{"formula": "fluorinated MgO(111), with 13.1 bridging F per nm²", "case": "O atom (bonded to O and 3 Mg of the surface) of adsorbed atomic O, coverage 1.09 per nm²", "xc": "PBEsol ΔSCF on r2SCAN+rVV10 geometries", "remark": "its lab check passed, but had no case like this; a bond of the surface opens", "core-level O 1s binding energy (from the vacuum level of the adsorbate-free surface, calibrated to one measured line) [eV]": 538.67, "core-level O 1s binding-energy shift (relative to the substrate's own line) [eV]": 1.95}
{"formula": "bare CoSi2(111), ending in a Si-Co-Si trilayer", "case": "O atom (in CO; bonded to C) of reacted Co(CO)3(NO) (split into C2CoNO3 (on Co and Si) and CO (on Co)), coverage 0.91 per nm²", "xc": "RPBE ΔSCF on r2SCAN+rVV10 geometries", "remark": "its lab check passed, but had no case like this; other products may be lower", "core-level O 1s binding energy (from the Fermi level, calibrated to one measured line) [eV]": 531.93}
{"formula": "amorphous HfO2 sandwiched between TiN(001) electrodes with 5.2 additional O atoms/nm²", "case": "O atom (bonded to 3 Hf at 2.01 to 2.29 Å; 4.2 Å into the amorphous HfO2 from the electrode's outer plane) in a stack", "xc": "PBEsol ΔSCF on r2SCAN geometries", "remark": "atoms' shifts narrowly missed their lab check; one small model of the interface; the stack has a lower, rebuilt form; the oxide's binding energies are probably too high", "core-level O 1s binding energy (from the Fermi level, calibrated to one measured line) [eV]": 530.47}
{"formula": "Mo(110), with half a layer of O in threefold hollows (2×1)", "case": "surface O atom (bonded to 3 Mo, and to Ti of the adsorbate; 0.1 Å above the adsorbate-free surface's top heavy atom; one of 2 alike) beside intact adsorbed TiCl4, coverage 0.89 per nm²", "xc": "r2SCAN ΔSCF on r2SCAN+rVV10 geometries", "remark": "its lab check passed, but had no case like this; partly dissociated, with a bond stretched by over 18%; at best metastable, as a reacted form is lower", "core-level O 1s binding energy (from the Fermi level, calibrated to one measured line) [eV]": 530.64}
{"formula": "bare TiN(100)", "case": "O atom (bonded to S, and to Ti of the surface) of intact adsorbed MeSO3H, coverage 0.86 per nm²", "xc": "RPBE ΔSCF on r2SCAN+rVV10 geometries", "remark": "its lab check passed, but had no case like this; at best metastable, as a reacted form is lower", "core-level O 1s binding energy (from the Fermi level, calibrated to one measured line) [eV]": 533.88}
{"formula": "bare monoclinic HfO2(001)", "case": "surface O atom (bonded to 4 Hf; 2.6 Å below the surface's top heavy atom; one of 4 alike)", "xc": "r2SCAN ΔSCF on r2SCAN+rVV10 geometries", "remark": "its lab check passed, but had no case like this; the surface is metastable, as it has a lower form", "core-level O 1s binding energy (from the vacuum level, calibrated to one measured line) [eV]": 536.13, "core-level O 1s binding-energy shift (relative to the substrate's own line) [eV]": 0.08, "initial-state part of the O 1s shift (relative to the substrate's own line) [eV]": 0.03, "final-state (screening) part of the O 1s shift (relative to the substrate's own line) [eV]": 0.05}
{"formula": "clean Ru(0001)", "case": "O atom (in CHO2; bonded to H and C) of reacted HCOOH (split into CHO2 (on Ru) and H (on Ru)), coverage 0.99 per nm²", "xc": "r2SCAN ΔSCF on r2SCAN+rVV10 geometries", "remark": "other products may be lower", "core-level O 1s binding energy (from the Fermi level, calibrated to one measured line) [eV]": 533.22}
{"formula": "amorphous InGaZnO4 with a surface OH density of 6.9 nm⁻²", "case": "O atom (in CO2; bonded to C, and to In of the surface) of reacted CO2 (turned into CHO3 (with OH from the slab, on In and Zn)), coverage 0.86 per nm²", "xc": "PBEsol ΔSCF on r2SCAN+rVV10 geometries", "remark": "its lab check passed, but had no case like this; one small patch, and a learned potential made the glass; the surface is metastable, as it has a lower form; other products may be lower", "core-level O 1s binding energy (from the vacuum level of the adsorbate-free surface, calibrated to one measured line) [eV]": 536.95, "core-level O 1s binding-energy shift (relative to the substrate's own line) [eV]": 2.30}